Calculated properties

| Compound | Symmetry | System | Method | Remark | Result |
|---|---|---|---|---|---|
| S₂Se₃TeZn₆ | Cm | - | DD-PBE0 | - | computed largest energy gap near the Fermi level 2.131 eV; computed E_LUMO − E_HOMO 2.131 eV |
| (010) NbPd₂Si₂W surface | P2₁/m | 7.4 Å thin film | r2SCAN+SOC | - | average DOS within approximately ±0.2 eV of the Fermi level 0.639 states/eV per atom |
| Br₂LuS₂Sc | Pmm2 | - | MS-B86bl | - | electron effective mass m* 1.74 m₀ |
| Cl₂CuGaI₂ | P1 | Br substitutional on Cl (Br(Cl)) (site 1 of 2), on 1 of 12 sublattice sites | HSE06 | - | computed largest energy gap near the Fermi level 3.546 eV; computed E_LUMO − E_HOMO 3.546 eV |
| CuIn5S4Se4 | P-42m | neutral Se-on-In antisite (next to 4 Se), 28-atom cell, from the pure elements | r²SCAN | - | E_f 3.32 eV |
| Co₂FeNi₂Pt₃ | P4mm | - | EAM (force field) | doubtful: it relaxed to a cell whose proportions differ from the given one's by over 8% | shear modulus (VRH average) 56.06 GPa; E_VRH 154.7 GPa; C11 285.1 GPa; C12 189.9 GPa; C13 204.9 GPa; C33 210.8 GPa |
| (101) Al₄Mn₅Ta surface | P4/mmm | 11.7 Å thin film | HSE06 | doubtful: it includes the strain energy of another functional's geometry | surface energy γ 1.53 J m⁻² |
| ordered CaAu₅Al₀.₅Ga₀.₅ | P4̄m2 | - | SCAN+rVV10 | doubtful: it includes the strain energy of another functional's geometry | E_f -0.55 eV per atom |
| (112̄0) BaCa₆ surface | R3̄ | 8.2 Å thin film | PBEsol | - | surface energy γ 0.56 J m⁻² |
| Al₈B₁₅GaP₂₄ | P3m1 | - | HSE06 | - | computed largest energy gap near the Fermi level 0.879 eV; computed E_LUMO − E_HOMO 0.879 eV |
| GaGeMn | I4/mmm | - | PBEsol+DMFT | - | largest long-lived d-shell local moment in the paramagnetic state 2.369 μB; largest instantaneous d-shell magnetic moment 2.878 μB |
| (100) Pd₇Si₂Y surface | I4/mmm | 8.0 Å thin film | r2SCAN+D3(BJ) | - | workfunction 4.38 eV |
| At₃La | Cmcm | 2D slab, thickness 1 layer | GAM | - | CBM depth below vacuum 4.45 eV |
| Al5GaTe6 | Cm | - | rVV10 | doubtful: it relaxed to a cell whose proportions differ from the given one's by over 8% | bulk modulus 26 GPa |
| Heusler Co2MnGa | Fm-3m | (110) surface, 8.0 Å film | vdW-DF-cx | - | average DOS within approximately ±0.2 eV of the Fermi level 1.028 states/eV per atom; spin polarization near E_F 25.42 %; highest spin moment of any atom 3.129 μB |
| Ga4Al4As7Sb | Cm | neutral Ga vacancy (site 2 of 4), 32-atom cell, from the pure elements | PBEsol | - | E_f 2.49 eV |
| scandium(II) oxide (ScO) | R3̄m | (112̄0) surface plane, 8.2 Å thin film | N12 | doubtful: it includes the strain energy of another functional's geometry | surface energy γ 1.13 J m⁻² |
| (010) AgBi₂ClS₃ surface | P2₁/m | 7.9 Å thin film | LAK | - | CBM depth below vacuum 4.09 eV |
| Al₃CuPt₂ | P4̄m2 | - | HSE12 | - | average DOS within approximately ±0.4 eV of the Fermi level 0.299 states/eV per atom |
| trisilver arsenate (Ag₃AsO₄) | P1̄ | neutral Ag self-interstitial (Agᵢ), supercell size: 32 atoms, reference: pure elements | WC | doubtful: it includes the strain energy of another functional's geometry | E_f 0.84 eV |
| CuAl2AsSe2 | F222 | - | PBEsol | doubtful: it relaxed to a cell whose proportions differ from the given one's by over 8% | electron effective mass m* 0.13 m₀ |
| Ag2In2Sn | P4/mbm | (101) surface, 6.1 Å film | r²SCAN | doubtful | average DOS within approximately ±0.2 eV of the Fermi level 0.339 states/eV per atom |
| titanium disulphide (TiS₂) | C2/m | 2D slab, N = 4 layers | r2SCAN-L | - | CBM depth below vacuum 5.80 eV |
| Cu₂TaV₃ | Amm2 | - | r²SCAN | - | mean interatomic distance between tantalum and its 14 nearest neighbouring atoms 2.801 Å |